Computed values

r2SCAN+rVV10 run on (0001) As5F3 surface (space group P-3) finished: surface energy = 0.08 J/m²
DFT-r2SCAN run on CaZnSn2 (space group R-3m) finished: formation energy = -0.37 eV per atom
DFT-r2SCAN run on NaSr2TcO6 (space group P21/c) finished: formation energy = -2.33 eV per atom
r2SCAN+rVV10 run on YBiIn2O6 (space group P31m) finished: formation energy = -2.23 eV per atom
r2SCAN+U+rVV10 run on CrSn2O6 (space group P21/c) (remark: the magnetic order is undecided) finished: largest atomic moment = 1.93 μB
DFT-r2SCAN run on BaCaGe2O6 (space group C2/c), spin polarisation off finished: volume = 15.2 Å³ per atom
r2SCAN+rVV10 run on Mo3Te5 (space group P-1) finished: states at Fermi level = 0.16 per eV per atom
DFT-r2SCAN run on MgReO3 (space group R3c) finished: largest atomic moment = 1.30 μB, magnetisation = 0.00 T, lead of parallel spins over the best other order = -227 meV per magnetic atom